Computed values

NbTc on amorphous HfO2 / r²SCAN (remark: a learned potential made the glass; this method failed a lab check: effective work function on HfO₂) / Φm,eff 3.807 eV
crystalline Pt3Al on amorphous HfO2 with 2 O/nm² between them / r²SCAN (remark: a learned potential made the glass; this method failed its lab check) / Φm,eff 5.241 eV
TcY on amorphous Al2O3 / r²SCAN (remark: a learned potential made the glass; this method failed a lab check: effective work function on HfO₂) / Φm,eff 3.371 eV
a-Al2O3 covered by largely disordered LaW, with 4.5 O/nm² at the interface / r²SCAN (remark: a learned potential made the glass; this method failed its lab check) / Φm,eff 2.974 eV
a-HfSiO4 covered by crystalline Al, with 2 O/nm² at the interface / r²SCAN (remark: a learned potential made the glass; this method failed its lab check) / Φm,eff 4.045 eV
a-SiO2 covered by Y3Al / r²SCAN (remark: a learned potential made the glass) / Φm,eff 3.489 eV / vacuum work function of the separated metal slab 2.901 eV
a-HfSiO4 covered by crystalline Mo3TiN4, with 7 O/nm² at the interface / r²SCAN (remark: a learned potential made the glass; this method failed its lab check) / Φm,eff 5.934 eV
a-SiO2 covered by Au3Ga / r²SCAN (remark: a learned potential made the glass) / Φm,eff 4.447 eV / vacuum work function of the separated metal slab 4.720 eV / work of separation W_sep without relaxation 0.176 J m-2